formula & symmetry & case & method & remark & highest-frequency Γ mode without LO–TO splitting [1/cm] \\
\hline
BSn2Ta & No. 156 & - & r²SCAN & without LO-TO splitting & 464 \\
ScInGaN3 (scandium indium gallium nitride) & No. 44 & - & optB88-vdW & without LO-TO splitting & 613 \\
SnI2 & R-3m & on the lattice of PbI2 & rVV10 & without LO-TO splitting & 138 \\
Ca3HfZr2O9 (calcium hafnium zirconium oxide) & No. 65 & - & SevenNet-l3i5 (machine-learned potential) & without LO-TO splitting & 817 \\